According to r²SCAN+rVV10, the reaction Ge-H* + Ru(EtCp)2 → Ge-Ru(EtCp)* + EtCpH (Ru(EtCp)2 = bis(ethylcyclopentadienyl)ruthenium) on Si0.5Ge0.5(100)-(2×1), with one H on each dimer atom (1.22 nm² cell) (remark: one random arrangement of the alloy) has a ZPE(TS) − ZPE(separated reactants) of 0.05 eV.